According to HSE06 on r²SCAN+rVV10 geometries, wurtzite Al0.75Sc0.25N with Be on 18.8% of the cation sites and compensating vacancies on 6.25% of the N sites (stress-free, one quasi-random Al27Sc12Be9N45 cell, lowest unconstrained path found for polarization reversal in 48 formula units) has a calculated VBM–CBM gap (at the transition state) of 3.02 eV.

According to optB88-vdW//rev-vdW-DF2, the reaction cyclo[C(CHCH2)CCCHCH]* → cyclo[C(CHCH)CCCHCH]* + H* on Ru(10-15) (remark: not checked against measurements) has a reaction energy E_rxn, non-interacting separate adsorbates of -0.04 eV.

At the ωB97M-V//r²SCAN+rVV10 level, the reaction O-AlMeCl* + H2O → O-AlCl(OH)* + CH4 (co-reactant's ligand exchange; following O-H* + AlMe2Cl → O-AlMeCl* + CH4; the grafted Al is bonded to one O and two OH of the surface) on hydroxylated α-Al2O3 substrate, (0001) face, bridging OH site density 15.3 nm⁻² (periodic surface cell, 1.37 nm²) (remark: not checked against measurements) shows a reactant adsorption energy (negative if bound) of -0.63 eV, a reaction energy after desorption of the gaseous product, relative to the separated reactants of -1.83 eV, a pre-desorption reaction energy, from separated reactants to adsorbed products of -2.04 eV and a ΔE_des of the gaseous product of 0.20 eV.

According to non-spin-polarized r²SCAN+rVV10//rev-vdW-DF2 in VASP, the dissociation step *SiCl2(CH3)2 → *SiCl2CH3 + *CH3 on the (110) facet of W (remark: the same calculation in rev-vdW-DF2 missed its lab check; these minima needn't be the lowest) has a forward barrier height from the neighbouring reactant-side minimum to the transition state of 0.578 eV and a reverse barrier height measured from the first local minimum past the saddle point of 1.382 eV.

At the DFT-r2SCAN level, wurtzite-structure Al0.67Sc0.33N with 16.7% of its cation sites occupied by La (stress-free, Al24Sc16La8N48 SQS supercell, one configuration) shows a κ_⊥ (static, perpendicular to c, fixed strain) of 13.49 and a static dielectric tensor component ε_33 at fixed strain of 16.84.

At the optB88-vdW//rev-vdW-DF2 level, SiO* + * → O* + Si* on Al-terminated Al3Ta(110), with * a surface site (remark: the same calculation in rev-vdW-DF2 missed its lab check) shows an activation energy (E_a) relative to the adsorbed reactant state of 0.06 eV and an apparent activation barrier, referenced to the gas-phase reactant of -2.07 eV.

At the scalar-relativistic Hartree-Fock level, an isolated pair of neutral In and Te atoms (lowest electronic state found, spin-unrestricted) (remark: unlike r2SCAN's) shows a N↑ − N↓ at 0.6 Å separation of 7.

According to LC-ωPBE + transition-state theory with a kT/h prefactor, an undercoordinated Si atom with three Si neighbours near the interface of a HfO2/SiO2 stack on Si(001) (0.6 Å into the Si from interface 4, the lower (001) face of Si against SiO2, total charge 0, reaction: Si• + HF → Si-F + H) (remark: one path at one site in one model; the released atom ends up bonded, not free; the reactants have a lower arrangement; not checked against measurements) has an order of magnitude, log10(k/s⁻¹), of the forward rate with zero-point vibrational energy correction at 125 °C of -5.6 and an order of magnitude, log10(k/s⁻¹), of the forward rate with zero-point vibrational energy correction at 400 °C of 2.2.